First-principles data

At the EAM (force field) level, CuCo₃ (space group #187) shows a bulk modulus of 163 GPa. According to HSE06 hybrid DFT, SnMg₄GeO₈ (space group #216) has a bulk modulus of 165 GPa. According to DFT (PBEsol), Ir₃Cr (space group #221) has a bulk modulus of 348 GPa. At the MACE-MPA-0 (machine-learned potential) level, MoNb₂ (space group #139) shows a bulk modulus of 209 GPa. At the DFT (PBEsol) level, SrBaLi₂Sb₂ (space group #164) shows a bulk modulus of 34 GPa. According to DFT (PBEsol), Hf₄C₂AsSe (space group #187) has a bulk modulus of 179 GPa. According to MACE-MPA-0 (machine-learned potential), ZrHf₃O₈ (space group #6) has a bulk modulus of 221 GPa. According to DFT (PBEsol), Pb5S2SeTe2 (space group C2/m) has a bulk modulus of 51 GPa.